First-principles data

With r2SCAN with spin–orbit coupling, we obtain for holes in Ga2TiO5 (space group P21) a thermopower S with 1e+18 carriers/cm³ at room temperature of 597 uV/K, a thermopower S with 1e+19 carriers/cm³ at room temperature of 399 uV/K, a thermopower S with 1e+20 carriers/cm³ at room temperature of 211 uV/K and a thermopower S with 1e+21 carriers/cm³ at room temperature of 84 uV/K.

With r2SCAN with spin–orbit coupling, we obtain for electrons in tetragonal BaMg2Hf2O7 (space group I4/mmm) a thermopower S with 1e+18 carriers/cm³ at room temperature of -531 uV/K, a thermopower S with 1e+19 carriers/cm³ at room temperature of -334 uV/K, a thermopower S with 1e+20 carriers/cm³ at room temperature of -149 uV/K and a thermopower S with 1e+21 carriers/cm³ at room temperature of -41 uV/K.

Calculations on holes in monoclinic BaPd2S4 (space group P21/m) with r2SCAN with spin–orbit coupling (remark: The undoped crystal's own electrons and holes change the coefficient by 10 μV/K or more up to 10¹⁸ per cm³ at 900 K, and the second set's often at heavier doping and lower temperature too. Those values hang on the gap, and on giving electrons and holes the same relaxation time. r2SCAN usually makes a gap too narrow. HSE06 gives these bands a gap of 1.78 eV) yield a thermopower S with 1e+18 carriers/cm³ at room temperature of 671 uV/K, a thermopower S with 1e+19 carriers/cm³ at room temperature of 473 uV/K, a thermopower S with 1e+20 carriers/cm³ at room temperature of 275 uV/K and a thermopower S with 1e+21 carriers/cm³ at room temperature of 91 uV/K.

Calculations on electrons in tetragonal BaPdF4 (space group I4/mcm) with HSE06 with spin–orbit coupling yield a thermopower S with 1e+18 carriers/cm³ at room temperature of -631 uV/K, a thermopower S with 1e+19 carriers/cm³ at room temperature of -434 uV/K, a thermopower S with 1e+20 carriers/cm³ at room temperature of -242 uV/K and a thermopower S with 1e+21 carriers/cm³ at room temperature of -91 uV/K.

Calculations on holes in orthorhombic Nb(S2)(P2S6) (space group Cmce) with HSE06 with spin–orbit coupling (remark: The holes are so heavy that they may hop rather than move in bands, which the calculation assumes) yield a thermopower S with 1e+18 carriers/cm³ at room temperature of 709 uV/K, a thermopower S with 1e+19 carriers/cm³ at room temperature of 510 uV/K, a thermopower S with 1e+20 carriers/cm³ at room temperature of 310 uV/K and a thermopower S with 1e+21 carriers/cm³ at room temperature of 95 uV/K.

With HSE06 with spin–orbit coupling, we obtain for electrons in tetragonal BiCuOS (space group P4/nmm) a thermopower S with 1e+18 carriers/cm³ at room temperature of -340 uV/K, a thermopower S with 1e+19 carriers/cm³ at room temperature of -160 uV/K and a thermopower S with 1e+20 carriers/cm³ at room temperature of -73 uV/K.

Calculations on holes in RbAu(SeO4)2 (space group C2/m) with HSE06 with spin–orbit coupling (remark: The holes are so heavy that they may hop rather than move in bands, which the calculation assumes) yield a thermopower S with 1e+18 carriers/cm³ at room temperature of 762 uV/K, a thermopower S with 1e+19 carriers/cm³ at room temperature of 564 uV/K, a thermopower S with 1e+20 carriers/cm³ at room temperature of 365 uV/K and a thermopower S with 1e+21 carriers/cm³ at room temperature of 164 uV/K.

With r2SCAN with spin–orbit coupling, we obtain for holes in tetragonal ordered Ga0.5Al0.5N (space group I-42d) a thermopower S with 1e+18 carriers/cm³ at room temperature of 674 uV/K, a thermopower S with 1e+19 carriers/cm³ at room temperature of 477 uV/K, a thermopower S with 1e+20 carriers/cm³ at room temperature of 284 uV/K and a thermopower S with 1e+21 carriers/cm³ at room temperature of 116 uV/K.

With r2SCAN with spin–orbit coupling, we obtain for holes in monoclinic YZnF5 (space group C2/c) a thermopower S with 1e+18 carriers/cm³ at room temperature of 682 uV/K, a thermopower S with 1e+19 carriers/cm³ at room temperature of 484 uV/K, a thermopower S with 1e+20 carriers/cm³ at room temperature of 285 uV/K and a thermopower S with 1e+21 carriers/cm³ at room temperature of 95 uV/K.

Calculations on electrons in Cd4SeS3 (space group Pmn21) with r2SCAN with spin–orbit coupling yield a thermopower S with 1e+18 carriers/cm³ at room temperature of -250 uV/K, a thermopower S with 1e+19 carriers/cm³ at room temperature of -92 uV/K and a thermopower S with 1e+20 carriers/cm³ at room temperature of -25 uV/K.

Calculations on holes in monoclinic NiP2 with r2SCAN with spin–orbit coupling (remark: The undoped crystal's own electrons and holes change the coefficient by 10 μV/K or more up to 10¹⁹ per cm³ at 600 K and up to 10²⁰ at 900 K, and the second set's often at heavier doping and lower temperature too. Those values, of which some even have their sign reversed, hang on the gap, and on giving electrons and holes the same relaxation time. r2SCAN usually makes a gap too narrow) yield a thermopower S with 1e+18 carriers/cm³ at room temperature of 667 uV/K, a thermopower S with 1e+19 carriers/cm³ at room temperature of 469 uV/K, a thermopower S with 1e+20 carriers/cm³ at room temperature of 274 uV/K and a thermopower S with 1e+21 carriers/cm³ at room temperature of 105 uV/K.

With r2SCAN with spin–orbit coupling, we obtain for holes in ZnSn2F6 (space group P21/c) a thermopower S with 1e+18 carriers/cm³ at room temperature of 697 uV/K, a thermopower S with 1e+19 carriers/cm³ at room temperature of 499 uV/K, a thermopower S with 1e+20 carriers/cm³ at room temperature of 304 uV/K and a thermopower S with 1e+21 carriers/cm³ at room temperature of 130 uV/K.

With HSE06 with spin–orbit coupling, we obtain for holes in trigonal ordered Ge0.5Si0.5O2 (space group P3121) (remark: The holes are so heavy that they may hop rather than move in bands, which the calculation assumes) a thermopower S with 1e+18 carriers/cm³ at room temperature of 784 uV/K, a thermopower S with 1e+19 carriers/cm³ at room temperature of 586 uV/K, a thermopower S with 1e+20 carriers/cm³ at room temperature of 388 uV/K and a thermopower S with 1e+21 carriers/cm³ at room temperature of 192 uV/K.

Calculations on electrons in rhombohedral Bi3InSe6 (space group R3m) with HSE06 with spin–orbit coupling yield a thermopower S with 1e+18 carriers/cm³ at room temperature of -289 uV/K, a thermopower S with 1e+19 carriers/cm³ at room temperature of -124 uV/K and a thermopower S with 1e+20 carriers/cm³ at room temperature of -23 uV/K.

Calculations on holes in monoclinic ordered In0.25Ga0.75N (space group Cm) with r2SCAN with spin–orbit coupling yield a thermopower S with 1e+18 carriers/cm³ at room temperature of 524 uV/K, a thermopower S with 1e+19 carriers/cm³ at room temperature of 329 uV/K, a thermopower S with 1e+20 carriers/cm³ at room temperature of 159 uV/K and a thermopower S with 1e+21 carriers/cm³ at room temperature of 83 uV/K.

Calculations on electrons in orthorhombic Ba(OCN)I (space group Pnma) with r2SCAN with spin–orbit coupling yield a thermopower S with 1e+18 carriers/cm³ at room temperature of -477 uV/K, a thermopower S with 1e+19 carriers/cm³ at room temperature of -282 uV/K, a thermopower S with 1e+20 carriers/cm³ at room temperature of -115 uV/K and a thermopower S with 1e+21 carriers/cm³ at room temperature of -56 uV/K.

With r2SCAN with spin–orbit coupling, we obtain for electrons in orthorhombic Sr3In2P4 (space group Pnnm) (remark: The undoped crystal's own electrons and holes change the coefficient by 10 μV/K or more up to 10¹⁸ per cm³ at 900 K, and the second set's often at heavier doping and lower temperature too. Those values hang on the gap, and on giving electrons and holes the same relaxation time. r2SCAN usually makes a gap too narrow. HSE06 gives these bands a gap of 1.33 eV) a thermopower S with 1e+18 carriers/cm³ at room temperature of -304 uV/K, a thermopower S with 1e+19 carriers/cm³ at room temperature of -153 uV/K, a thermopower S with 1e+20 carriers/cm³ at room temperature of -108 uV/K and a thermopower S with 1e+21 carriers/cm³ at room temperature of -15 uV/K.

With HSE06 with spin–orbit coupling, we obtain for electrons in trigonal Ba3CaBi2O9 (space group P-3m1) a thermopower S with 1e+18 carriers/cm³ at room temperature of -315 uV/K, a thermopower S with 1e+19 carriers/cm³ at room temperature of -138 uV/K and a thermopower S with 1e+20 carriers/cm³ at room temperature of -37 uV/K.

Calculations on electrons in orthorhombic Y2SiO5 (space group Pnma) with HSE06 with spin–orbit coupling yield a thermopower S with 1e+18 carriers/cm³ at room temperature of -411 uV/K, a thermopower S with 1e+19 carriers/cm³ at room temperature of -220 uV/K, a thermopower S with 1e+20 carriers/cm³ at room temperature of -73 uV/K and a thermopower S with 1e+21 carriers/cm³ at room temperature of -68 uV/K.

Calculations on holes in monoclinic TiS3 (space group P21/m) with HSE06 with spin–orbit coupling yield a thermopower S with 1e+18 carriers/cm³ at room temperature of 526 uV/K, a thermopower S with 1e+19 carriers/cm³ at room temperature of 328 uV/K, a thermopower S with 1e+20 carriers/cm³ at room temperature of 137 uV/K and a thermopower S with 1e+21 carriers/cm³ at room temperature of 53 uV/K.

Calculations on electrons in AlVO4 (space group Cmcm) with r2SCAN with spin–orbit coupling yield a thermopower S with 1e+18 carriers/cm³ at room temperature of -813 uV/K, a thermopower S with 1e+19 carriers/cm³ at room temperature of -615 uV/K, a thermopower S with 1e+20 carriers/cm³ at room temperature of -418 uV/K and a thermopower S with 1e+21 carriers/cm³ at room temperature of -230 uV/K.

Calculations on electrons in trigonal SnB2O3F2 (space group P31m) with r2SCAN with spin–orbit coupling yield a thermopower S with 1e+18 carriers/cm³ at room temperature of -617 uV/K, a thermopower S with 1e+19 carriers/cm³ at room temperature of -420 uV/K, a thermopower S with 1e+20 carriers/cm³ at room temperature of -228 uV/K and a thermopower S with 1e+21 carriers/cm³ at room temperature of -81 uV/K.

Calculations on holes in rocksalt NaF with HSE06 with spin–orbit coupling (remark: The holes are so heavy that they may hop rather than move in bands, which the calculation assumes) yield a thermopower S with 1e+18 carriers/cm³ at room temperature of 780 uV/K, a thermopower S with 1e+19 carriers/cm³ at room temperature of 582 uV/K, a thermopower S with 1e+20 carriers/cm³ at room temperature of 386 uV/K and a thermopower S with 1e+21 carriers/cm³ at room temperature of 206 uV/K.

With r2SCAN with spin–orbit coupling, we obtain for electrons in monoclinic HfTi2O6 (space group C2/m) a thermopower S with 1e+18 carriers/cm³ at room temperature of -589 uV/K, a thermopower S with 1e+19 carriers/cm³ at room temperature of -392 uV/K, a thermopower S with 1e+20 carriers/cm³ at room temperature of -210 uV/K and a thermopower S with 1e+21 carriers/cm³ at room temperature of -84 uV/K.

With HSE06 with spin–orbit coupling, we obtain for electrons in orthorhombic ZnScRhO4 (space group Imma) a thermopower S with 1e+18 carriers/cm³ at room temperature of -423 uV/K, a thermopower S with 1e+19 carriers/cm³ at room temperature of -231 uV/K, a thermopower S with 1e+20 carriers/cm³ at room temperature of -79 uV/K and a thermopower S with 1e+21 carriers/cm³ at room temperature of -50 uV/K.

With HSE06 with spin–orbit coupling, we obtain for holes in rhombohedral CaLaNS (space group R3m) a thermopower S with 1e+18 carriers/cm³ at room temperature of 738 uV/K, a thermopower S with 1e+19 carriers/cm³ at room temperature of 540 uV/K, a thermopower S with 1e+20 carriers/cm³ at room temperature of 344 uV/K and a thermopower S with 1e+21 carriers/cm³ at room temperature of 162 uV/K.

Calculations on holes in Ba4Ti3O10 (space group I4/mmm) with r2SCAN with spin–orbit coupling yield a thermopower S with 1e+18 carriers/cm³ at room temperature of 660 uV/K, a thermopower S with 1e+19 carriers/cm³ at room temperature of 464 uV/K, a thermopower S with 1e+20 carriers/cm³ at room temperature of 282 uV/K and a thermopower S with 1e+21 carriers/cm³ at room temperature of 154 uV/K.

Calculations on holes in tetragonal Ba2TiSe2S2 (space group I4/mmm) with HSE06 with spin–orbit coupling yield a thermopower S with 1e+18 carriers/cm³ at room temperature of 446 uV/K, a thermopower S with 1e+19 carriers/cm³ at room temperature of 255 uV/K, a thermopower S with 1e+20 carriers/cm³ at room temperature of 102 uV/K and a thermopower S with 1e+21 carriers/cm³ at room temperature of 64 uV/K.

With r2SCAN with spin–orbit coupling, we obtain for electrons in trigonal RbLiCrO4 (space group P31c) (remark: The electrons are so heavy that they may hop rather than move in bands, which the calculation assumes) a thermopower S with 1e+18 carriers/cm³ at room temperature of -812 uV/K, a thermopower S with 1e+19 carriers/cm³ at room temperature of -613 uV/K, a thermopower S with 1e+20 carriers/cm³ at room temperature of -415 uV/K and a thermopower S with 1e+21 carriers/cm³ at room temperature of -215 uV/K.

Calculations on electrons in trigonal BaSr2Te3 (space group P-3m1) with HSE06 with spin–orbit coupling yield a thermopower S with 1e+18 carriers/cm³ at room temperature of -481 uV/K, a thermopower S with 1e+19 carriers/cm³ at room temperature of -286 uV/K, a thermopower S with 1e+20 carriers/cm³ at room temperature of -114 uV/K and a thermopower S with 1e+21 carriers/cm³ at room temperature of -28 uV/K.

Calculations on holes in rhombohedral RbAsF6 (space group R-3) with r2SCAN with spin–orbit coupling (remark: The holes are so heavy that they may hop rather than move in bands, which the calculation assumes) yield a thermopower S with 1e+18 carriers/cm³ at room temperature of 850 uV/K, a thermopower S with 1e+19 carriers/cm³ at room temperature of 652 uV/K, a thermopower S with 1e+20 carriers/cm³ at room temperature of 454 uV/K and a thermopower S with 1e+21 carriers/cm³ at room temperature of 256 uV/K.

Calculations on holes in BiCuSCl2 (space group Cmcm) with HSE06 with spin–orbit coupling yield a thermopower S with 1e+18 carriers/cm³ at room temperature of 638 uV/K, a thermopower S with 1e+19 carriers/cm³ at room temperature of 442 uV/K, a thermopower S with 1e+20 carriers/cm³ at room temperature of 255 uV/K and a thermopower S with 1e+21 carriers/cm³ at room temperature of 105 uV/K.